LDA on r2SCAN+rVV10 geometries gives an isolated slab with 6 metal-atom layers built from bulk P42/nmc ZrO$_{2}$ in the (101) orientation (bare slab, Zn-doped in the central layers, 1 Zr replaced and 1 O removed per 45 Å² cell, indexed to a 3.6 × 3.6 × 5.2 Å cell) (remark: not checked against measurements; the doped film is only metastable; includes a rearrangement of a face) a solution energy (taking up wurtzite ZnO and giving off monoclinic ZrO2) of 1.928 eV per Zn and a magnitude of the change on doping in the vacuum-level step of 0.26 eV.